zinc blende aluminum antimonide, interstitial hydrogen atom, net charge +1 e
functional: DFT (PBEsol)
remark: rough, as an atom is too loosely held to be harmonic
H–Al stretching force constant for the nearest Al atom: 2.6 eV/Å²
H–Sb stretching force constant for the nearest Sb atom: 7.3 eV/Å²
bond-stretching force constant between hydrogen and each of its 2nd to 3rd closest antimony atoms: 0.4 eV/Å²
H–Sb stretching force constant for the 4th nearest Sb atom: 0.3 eV/Å²
H–Al stretching force constant for the 2nd nearest Al atom: 0.1 eV/Å²
H–Al bond-stretching force constant k (3rd–4th closest Al atoms): 0.2 eV/Å²